r2SCAN+rVV10 predicts that the monoclinic polymorph of ZrO<sub>2</sub> (space group P21/c) (in-plane cell vectors of the polar phase's (111) plane scaled by 0% biaxial strain, own orientation of lowest energy) (remark: the monoclinic phase is strongly distorted) has an effective coordination number of zirconium of 6.2, a d<sub>mean</sub>(Zr), bond length of 2.132 angstrom, an effective coordination number of oxygen of 3.2 and a d<sub>mean</sub>(O), bond length of 2.135 angstrom.